Calculated properties

* LaAlO3 with the ilmenite structure, at zero stress: DFT (PBEsol) (remark: not checked against measurements; the ilmenite-type cell is probably only metastable; the ilmenite-type cell's phonons weren't tested) total energy with respect to the perovskite phase 1449.9 meV per formula unit
* amorphous In-Ga-Zn oxide (In:Ga:Zn = 2:1:1), In atom (bonded to 5 O and 1 H; to 6 O without the defect; 2.36 Å from the defect) at an O vacancy holding two H (charge +2; as one H on metal and a hydroxyl; the missing O was bonded to 3 In and 1 Zn; nearest metals Zn at 1.8 Å, In at 2.1 Å, In at 2.4 Å, In at 2.4 Å and Ga at 3.8 Å): LAK on r²SCAN geometries (remark: such values missed their lab check, which had only other elements; a learned potential made the glass) quadrupole coupling constant C_Q of ¹¹⁵In 306 MHz
* e + W(CO)(NO) → CO + W(NO)+ + 2e (dissociative ionization, gas phase): CCSD(T)//ωB97X-D3(BJ) (remark: not checked against measurements; some of this molecule's thresholds have a large triples correction; spin-contaminated; a ground state's spin is unsure) thermodynamic threshold (T = 0 K) 9.70 eV
* bare Ru(0001), reaction Ni(CO)4 → Ni(CO)3* + CO* (dissociative adsorption), 1.01 nm² cell: rev-vdW-DF2//r²SCAN+rVV10 (remark: not checked against measurements; other bonds change too) energy change on going from the separated reactants to the product -3.74 eV